Computed values

a mean-field microkinetic model on optB88-vdW//rev-vdW-DF2 (worse than guessing on published processes) gives AB-type thermal ALD of Rh on the Rh(111) surface (A = Rh(hfac)(CO)2, B = CH3OH) (doses: 10 Pa for 2 s then 100 Pa for 10 s, with 5 s purges, hfac: hexafluoroacetylacetonate) (remark: this model missed its lab check; the model has no sink for the precursor's carbon, so any that stays limits growth; no growth of Rh, with solid C favoured; that may be false, as this functional puts deposition too far uphill) a net growth per cycle (GPC) of Rh at 200 °C of 0.00 atoms/nm² and a net growth per cycle (GPC) of Rh at 400 °C of 0.00 atoms/nm².